Within DFT (LDA), the (10-10) surface of kotulskite (PdTe) (space group P63/mmc) (14.4 Å film) (remark: doubtful: it includes the strain energy of another functional's geometry) is found to have a surface energy γ of 0.7 J/m².
the Mo<sub>2</sub>CoNi(100) surface (space group I4/mmm) (7.4 Å thin film) was studied in DFT (r2SCAN), where its surface energy γ equals 2.9 J/m².
the Si<sub>2</sub>CGe(100) surface (space group C2) (6.9 Å thin film) was studied in hybrid DFT (HSE06), where its calculated bandgap equals 0.9 eV.
Within OFR2, YSc<sub>2</sub>Zn (space group P4mm) is found to have a density of states N(E) averaged over approximately E<sub>F</sub> ± 0.4 eV of 1.360 states/eV per atom.